{"formula": "Bi3ScMo2O12", "sg": "C2/c", "xc": "r²SCAN", "K0 [GPa]": 67}
{"formula": "In₂Cu₂Se₃S", "sg": "C2", "xc": "HSE", "volume [Å³ per atom]": 24.0}
{"formula": "GaIr₂SrSi", "sg": "P4/nmm", "xc": "r²SCAN", "K0 [GPa]": 146}
{"formula": "Zn₆RhLi₁₂", "sg": "R-3", "xc": "time-dependent r²SCAN", "main peak position of the TDDFT energy-loss function [eV]": 10.9}
{"formula": "CuPt-ordered GaAs₀.₅P₀.₅", "xc": "AMSET without the carriers' screening of phonons (r²SCAN's bands fitted to HSE06's, with spin-orbit coupling)", "AMSET thermopower at n = 10¹⁹ cm⁻³ and T = 600 K [μV/K]": -345, "inverse electron lifetime due to polar phonons in the impurity-free crystal at 600 K [per ps]": 21.6, "POP share of the total electron scattering rate at 600 K (pure crystal) [%]": 76}
{"formula": "ScAlCO", "sg": "R-3m", "case": "temperature: 300", "xc": "Boltzmann equation in r²SCAN", "isotropic average of the lattice thermal conductivity tensor at room temperature (Boltzmann transport, r2SCAN meta-GGA) [W/(m K)]": 17.20, "lattice thermal conductivity along the least conductive direction at room temperature (r2SCAN) [W/(m K)]": 16.83, "r2SCAN anisotropy ratio (max/min) of the lattice thermal conductivity κL at room temperature": 1.03, "mean phonon Γ/ω (r2SCAN, 300 K) [%]": 1.7, "Wigner coherence term as a fraction of the total lattice thermal conductivity at room temperature (r2SCAN, Boltzmann transport) [%]": 1.79}
{"formula": "RuIr2Te6", "sg": "C2/m", "case": "(001) surface", "xc": "r²SCAN", "surface energy per unit area [J/m2]": 0.08}
{"formula": "CuGeO₃", "sg": "R-3", "xc": "Boltzmann equation in r²SCAN+U", "proportion of κ_lat due to intermode phonon tunnelling at room temperature (Boltzmann transport, r²SCAN+U) [%]": 13.49, "mean phonon Γ/ω (r2SCAN+U, 300 K) [%]": 1.7}
{"formula": "Sc₂YN₃", "sg": "P-3m1", "case": "temperature: 300, bands: hse06, doping: 19", "xc": "r²SCAN's bands fitted to HSE06's (with spin-orbit coupling)", "Eg used (HSE06+SOC, < 0 for band overlap) [eV]": 0.91}
{"formula": "Nb₂CS MAX phase", "xc": "anisotropic Eliashberg theory in PBEsol", "anisotropic Eliashberg Tc [K]": 5.2, "measured": "superconducting temperature = 5 K (C content x = 0.8-1)"}
{"formula": "MgAg₂GeO₄", "sg": "I-4", "xc": "HSE", "magnetic moment per atom [μ_B/atom]": 0.00}
{"formula": "ZnMg₂BN₃", "sg": "P6₃/mmc", "xc": "strained cells' stresses (r²SCAN)", "longitudinal modulus used as AMSET input [GPa]": 181}
{"formula": "ordered Mg₀.₂Zn₀.₈O", "sg": "Cmc2₁", "xc": "r²SCANh", "electronic dielectric constant": 3.61, "min ω_opt(Γ) [cm^-1]": 104, "highest Γ-point phonon frequency including LO–TO splitting [cm^-1]": 648}
{"formula": "Th5Ge4S", "sg": "I4/m", "case": "(310) surface", "xc": "r²SCAN", "surface energy per unit area [J/m2]": 0.92}
{"formula": "A15 AlNb₃", "xc": "r²SCAN", "shear modulus [GPa]": 34, "Young's modulus of elasticity [GPa]": 95}
{"formula": "La2MnZrO6", "sg": "P21/c", "xc": "r²SCAN+U", "volume [Å³ per atom]": 13.8}